{"formula": "Ba6CuN2 (barium copper nitride)", "sg": "C2/m", "xc": "r2SCAN+rVV10", "elastic constant (C46) [GPa]": -1.9}
{"formula": "Tl3Mn2GeCl9", "sg": "P-3m1", "xc": "r2SCAN+U+rVV10", "electron density of states mass [m_e]": 1.0, "effective density of conduction states at 300 K [per cm³]": 2.6e+19, "distance to the next conduction band of its spin [eV]": 0.16, "hole mass [m_e]": 1.3, "hole density of states mass [m_e]": 2.0, "effective density of valence states at 300 K [per cm³]": 6.8e+19}
{"formula": "Zr2Zn3Al", "sg": "Fmmm", "xc": "r²SCAN", "unscreened plasma energy of free electrons [eV]": 3.41, "least unscreened plasma energy over polarisations [eV]": 3.13, "lowest plasmon [eV]": 15.57, "sunlight absorbed by an opaque piece [%]": 49, "daylight through a 10 nm film [%]": 30, "width of hyperbolic range [eV]": 0.00}
{"formula": "Ca2Pt4InSi3 (calcium platinum indium silicide)", "sg": "P-4m2", "xc": "r²SCAN", "nearest neighbours (Pt–Si) [Å]": 2.34, "nearest neighbours (Pt–In) [Å]": 2.63, "nearest neighbours (Ca–Pt) [Å]": 3.18}
{"formula": "ordered ZnTe0.75Se0.25", "sg": "P-43m", "xc": "r2SCAN+rVV10", "mean Bader charge (Zn) [e]": 0.65, "mean Bader charge (Te) [e]": -0.60, "mean Bader charge (Se) [e]": -0.82}
{"formula": "intermetallic Zr4Cu3Zn", "sg": "P4/mmm", "xc": "r²SCAN", "quadrupole coupling size (Zn) [MHz]": 1.86, "highest NQR line (Zn) [MHz]": 0.559}
{"formula": "intermetallic LaNiIn4", "sg": "Cmcm", "xc": "r²SCAN", "states at the Fermi level [per eV per atom]": 0.37}
{"formula": "VNiAs2 (vanadium nickel arsenide)", "sg": "Pnma", "xc": "r²SCAN", "electrons per atom (filled shells, As 4p)": 3.6, "band centre from the Fermi level (filled shells, As 4p) [eV]": -4.54}
{"formula": "Ba3La2UN6 (barium lanthanum uranium nitride)", "sg": "C2/m", "xc": "r2SCAN shifted to the HSE06 gap", "refractive index at 589 nm (at 14° from c)": 2.92, "refractive index at 589 nm (at 32° from a)": 2.99, "refractive index at 589 nm (along b)": 3.02}
{"formula": "intermetallic Sr2Ag6Ga3", "sg": "R-3c", "xc": "r²SCAN", "unscreened plasma energy of free electrons [eV]": 2.95, "least unscreened plasma energy over polarisations [eV]": 2.71, "lowest plasmon [eV]": 9.68, "plasmonic quality −ε1/ε2 at 633 nm": 0.40, "sunlight absorbed by an opaque piece [%]": 36, "daylight through a 10 nm film [%]": 25}
{"formula": "Cs3PuF7 (cesium plutonium fluoride)", "sg": "Cm", "xc": "r2SCAN+U", "formation energy [eV per atom]": -3.43}
{"formula": "BaCa4Cu2N4 (barium calcium copper nitride)", "sg": "P4/ncc", "xc": "r²SCAN", "mean Bader charge (Ba) [e]": 1.32, "mean Bader charge (Ca) [e]": 1.42, "mean Bader charge (Cu) [e]": 0.06, "mean Bader charge (N) [e]": -1.78}
{"formula": "rubidium hexafluoroantimonate", "sg": "R-3", "xc": "r²SCAN", "energy above hull [meV/atom]": 0.0, "cohesive energy [eV/atom]": 3.86, "density [g/cm³]": 4.14, "formation energy with spin-orbit coupling [eV/atom]": -2.783}
{"formula": "intermetallic Mg3Au2Zn2", "sg": "Cmmm", "xc": "r²SCAN", "calculated band gap with spin-orbit coupling [eV]": 0.00}
{"formula": "leucophanite (NaCaBeSi2O6F)", "xc": "r2SCAN + spin-orbit coupling", "valence spin splitting [meV]": 1, "conduction spin splitting [meV]": 0.00}
{"formula": "Ca2Co2As2N", "sg": "C2/m", "xc": "r²SCAN", "formation energy [eV per atom]": -0.77}
{"formula": "C16H14N4O4", "sg": "P-1", "xc": "r2SCAN+rVV10 shifted to the HSE06 gap", "calculated onset above band gap [eV]": 0.04, "onset of direct absorption at 10 per μm [eV]": 2.19, "direct absorption at 589 nm [per μm]": 0.00, "efficiency of an ideal solar cell 0.5 μm thick by direct absorption [%]": 14.2}
{"formula": "Ca7Bi3O2", "sg": "Cmmm", "xc": "r2SCAN+rVV10", "unscreened plasma energy of free electrons [eV]": 2.15, "least unscreened plasma energy over polarisations [eV]": 0.80, "lowest plasmon [eV]": 8.94, "sunlight absorbed by an opaque piece [%]": 68, "daylight through a 10 nm film [%]": 48, "width of hyperbolic range [eV]": 0.00}
{"formula": "C12H12ClN3O5", "sg": "P-1", "xc": "r2SCAN+rVV10", "electrons per atom (filled shells, C 2p)": 2.7, "band centre from the valence band top (filled shells, C 2p) [eV]": -5.04, "electrons per atom (filled shells, H 1s)": 0.7, "band centre from the valence band top (filled shells, H 1s) [eV]": -5.48, "electrons per atom (filled shells, O 2p)": 4.4, "band centre from the valence band top (filled shells, O 2p) [eV]": -3.65}
{"formula": "Li5MoBr8 (lithium molybdenum bromide)", "sg": "Cmmm", "xc": "r2SCAN+U", "mean electron effective mass [electron masses]": 26.00}
{"formula": "Zr4IrPd3", "sg": "Pm", "xc": "r²SCAN", "absorption of a small sphere in water (400 to 700 nm) [μm²/μm³]": 14, "absorption of a small sphere in water (700 to 1350 nm) [μm²/μm³]": 5.4}
{"formula": "C14H15BrO3", "sg": "P21", "xc": "r2SCAN+rVV10 shifted to the HSE06 gap", "refractive index at long wavelengths": 1.71, "electronic permittivity": 2.92, "refractive index at 589 nm": 1.74, "birefringence at long wavelengths": 0.250, "birefringence at 589 nm": 0.284, "Abbe number": 28}
{"formula": "CaNiC2 (calcium nickel carbide)", "sg": "Amm2", "xc": "r²SCAN", "interband ε2 (3 eV)": 7.7, "interband ε2 (5 eV)": 4.3}
{"formula": "intermetallic Pt2PdAl", "sg": "Fmmm", "xc": "r²SCAN", "plasma frequency [eV]": 4.57, "rms Fermi velocity [×10⁵ m/s]": 4.69, "resistivity times mean free path [×10⁻¹⁶ Ω m²]": 12.0, "lowest plasma frequency [eV]": 4.30, "highest plasma frequency [eV]": 4.74, "resistivity times mean free path along best axis [×10⁻¹⁶ Ω m²]": 11.2}